ωB97M-V//ωB97X-D3(BJ) gives gaseous ZrCl4 (name: zirconium tetrachloride) a proportion of Zr 4d character in the extra electron's orbital in the optimised anion structure of 70 %, a proportion of Cl 3p character in the extra electron's orbital in the optimised anion structure of 14 %, a proportion of Zr 5s character in the extra electron's orbital in the optimised anion structure of 8 %, a proportion of the added electron's orbital lying outside the occupied shells of the free atoms at the optimized anion geometry of 8 % and a root-mean-square radius of the excess electron's orbital at the optimized anion geometry of 1.6 Å.

PBE0-D3(BJ)/SMD//B3LYP-D4 with 12 explicit outer waters predicts that the aqueous-phase ligand substitution [Ga(C2H4NO2)(H2O)4]²⁺ + C2H4NO2⁻ → [Ga(C2H4NO2)2(H2O)2]⁺ + 2 H2O (ligand, in any protonation state: glycinate) (remark: the same calculation in ωB97M-V/SMD missed its lab check; the method's mean absolute error on like measurements is 2.2 log units) has a log10 K_assoc at T = 25 °C of 9.5.

r2SCAN+rVV10 predicts that perovskite SrTiO3 with 1 Ti replaced by Hf in a supercell of 4 formula units ((111)-oriented film under 0% biaxial strain, space group P1, pseudocubic axes with a ≤ b ≤ c) (remark: this method missed its lab check; for one orientation of the dopants; the cell is polar, so this may be a frozen ferroelectric's response; r2SCAN+rVV10 missed a lab check of how strain shifts anatase's soft mode; omits the quantum motion that keeps real SrTiO3 non-polar) has a soft phonon frequency for polarization along a of 85 1/cm, a frequency of the b-polarised soft phonon of 85 1/cm, a c-axis soft-mode frequency of 168 1/cm, a fractional soft-mode contribution to ε_ion along a of 0.31, a b-axis soft-mode contribution normalized to the b-axis ionic dielectric constant of 0.55 and a soft-mode fraction of the ionic dielectric constant along c of 0.14.

RPBE//rev-vdW-DF2 gives cleavage of hydrogen from surface-bound CHNH, with HCN and H both staying adsorbed, on Al3Ta(110) terminated by aluminum (remark: not checked against measurements) a reaction energy relative to isolated adsorbed species, without coadsorbate interactions of 0.82 eV.